Crystal; Space group; Case; Theory; Remark; Surface energy γ [J/m^2]
CuAu2O4; I41/a; (211) face; r²SCAN+U+rVV10; may be polar; 1.48
WBO4; I41/amd; (112) surface; r²SCAN+U; -; 1.12
AgCdZnTe3; C2/m; (001) face; r²SCAN+rVV10; -; 0.26
HfTa2C; R-3m; (10-14) face; r2SCAN; -; 2.32
Ta7N9; P321; (0001) face; r2SCAN; -; 2.22
Sn2GeO6; P21/c; (20-3) face; r2SCAN; -; 1.47
In2Se2S; I41md; (101) face; r²SCAN+rVV10; -; 0.50
KNb4Si8N16; P-6m2; (0001) face; r2SCAN; may be polar; 0.41
RuOs2Te6; Pbca; (100) surface; r²SCAN+rVV10; -; 1.26
Cs6TlPb5Br18; P-1; (11-1) face; r²SCAN+rVV10; -; 0.23
Be2SnSiP4; I-4; (123) face; r2SCAN; may be polar; 1.18
Sr3Ir8Ge7Si; Amm2; (001) surface; r2SCAN; -; 0.21
LiMgPO4; R3; (10-10) face; r2SCAN; -; 1.06
DyPaO4; P4/mmm; (100) face; r2SCAN; -; 1.17
YScS3; Fddd; (001) face; r2SCAN; -; 0.63
Pt8Ag; P-31m; (2-1-12) face; r2SCAN; -; 1.70
BeAl2SiO6; Cmce; (011) face; r2SCAN; -; 1.63
BaPbTe2; R-3m; (10-17) face; r²SCAN+rVV10; -; 0.40
FeCoSi2; P21; (10-1) face; r2SCAN; -; 2.23
Ta9C2N7; R-3m; (10-14) face; r2SCAN; -; 2.87
Si17O6N14; P21; (10-2) face; r2SCAN; -; 2.09
Li4MgZn3N4; P-43m; (211) surface; r2SCAN; -; 1.38
CsScRu(CN)6; F-43m; (210) face; r2SCAN; perhaps lowered by a distortion; 0.75
NbNi6Al; P63/mmc; (10-11) face, NM calculation; r2SCAN; -; 2.61